Calculated properties

| Formula | Space group | Case | Method | Remark | Result |
|---|---|---|---|---|---|
| monoclinic HfO2 | P21/c | As on O's site, threefold O site, charge +5, As relaxed off the site, like an interstitial beside a vacancy, no free-carrier scattering, 1e20 defects/cm³, axes a < b < c | r2SCAN + T-matrix and Boltzmann transport | this method missed its lab check on dopants that give free carriers; the defect's scattering is probably a little low; the host's anharmonic force constants fit less well than usual | lattice thermal conductivity along the a axis at 300 K 8.60 W/m-K; b-axis lattice thermal conductivity κ_lat at 300 K 9.05 W/m-K; lattice thermal conductivity κL along c* at 300 K 7.53 W/m-K |
| corundum (Al2O3) | - | interstitial phosphorus, -1 charge state, 1 × 10²⁰ defects per cm³, excluding scattering by free carriers, isotropic average | r2SCAN + T-matrix and Boltzmann transport | this method missed its lab check on dopants that give free carriers; the defect's scattering is probably a little low | phonon thermal conductivity at 300 K with mean free paths limited to 20 nm by boundary scattering 9.45 W/m-K; phonon thermal conductivity at 300 K with mean free paths limited to 100 nm by boundary scattering 13.8 W/m-K; phonon thermal conductivity at 300 K with mean free paths limited to 1000 nm by boundary scattering 19.9 W/m-K |
| ZnInGaO4 | #160 | cerium at the gallium position, ordered structure, charge state +1, phonon-carrier scattering neglected, defect concentration 1×10²⁰ cm⁻³, directionally averaged | HSE06 (partly with r2SCAN force constants) + T-matrix and Boltzmann transport | the same calculation in r2SCAN missed its lab check on dopants that give free carriers; the defect's scattering is probably a little low; the real, disordered material conducts heat much less well | phonon thermal conductivity at 300 K with mean free paths limited to 20 nm by boundary scattering 4.97 W/m-K; phonon thermal conductivity at 300 K with mean free paths limited to 100 nm by boundary scattering 8.23 W/m-K; phonon thermal conductivity at 300 K with mean free paths limited to 1000 nm by boundary scattering 13.6 W/m-K |
| 4H-SiC | P63mc | Sc on C's site, 4H polytype, hexagonal (h) C site, charge +3, 2 unpaired electrons, Sc relaxed off the site, like an interstitial beside a vacancy, no free-carrier scattering, 1e20 defects/cm³, averaged over directions | r2SCAN + T-matrix and Boltzmann transport | this method missed its lab check on dopants that give free carriers; the defect's scattering is probably a little low; leaves out scattering by the defect's spin or reorientation | κ_lat at 300 K with the defect modeled as a pure force-constant perturbation 151 W/m-K |